With collision-limit rate theory on ωB97M-V//ωB97X-D3(BJ), we obtain for the gas-phase protolysis Ga(CH3O)2F + CH3OH → Ga(CH3O)3 + HF (remark: this method missed its lab check on rates; no saddle was found, and the real rate may be far lower) an upper bound on log10(reaction probability per collision) at 100 °C (high-pressure limit) of -4.9, an upper bound on log10(reaction probability per collision) at 200 °C (high-pressure limit) of -4.1, an upper bound on log10(reaction probability per collision) at 300 °C (high-pressure limit) of -3.6 and an upper bound on log10(reaction probability per collision) at 400 °C (high-pressure limit) of -3.2.

Calculations on the homogeneous gas reaction Ta(CH3)3Cl2 + SiF2 → Ta(SiClF2)(CH3)3Cl (bond insertion) with collision-limit rate theory on ωB97M-V//ωB97X-D3(BJ) (remark: this method missed its lab check on rates; no saddle was found, and the real rate may be far lower; may be far slower at low pressure) yield an upper bound on log10(reaction probability per collision) at 300 °C (high-pressure limit) of -0.1 and an upper bound on log10(reaction probability per collision) at 400 °C (high-pressure limit) of -0.4.

With collision-limit rate theory on ωB97M-V//ωB97X-D3(BJ), we obtain for the gas-phase protolysis Ti(NH2)3Br + NH3 → Ti(NH2)4 + HBr (remark: this method missed its lab check on rates; no saddle was found, and the real rate may be far lower) an upper bound on log10(reaction probability per collision) at 100 °C (high-pressure limit) of -14.0, an upper bound on log10(reaction probability per collision) at 200 °C (high-pressure limit) of -11.0, an upper bound on log10(reaction probability per collision) at 300 °C (high-pressure limit) of -9.0 and an upper bound on log10(reaction probability per collision) at 400 °C (high-pressure limit) of -7.6.

With collision-limit rate theory on ωB97M-V//ωB97X-D3(BJ), we obtain for the reaction of In(OH)2F with H2O to form In(OH)3 and HF in the gas phase (remark: this method missed its lab check on rates; no saddle was found, and the real rate may be far lower) an upper bound on log10(reaction probability per collision) at 100 °C (high-pressure limit) of -4.9, an upper bound on log10(reaction probability per collision) at 200 °C (high-pressure limit) of -4.0, an upper bound on log10(reaction probability per collision) at 300 °C (high-pressure limit) of -3.4 and an upper bound on log10(reaction probability per collision) at 400 °C (high-pressure limit) of -2.9.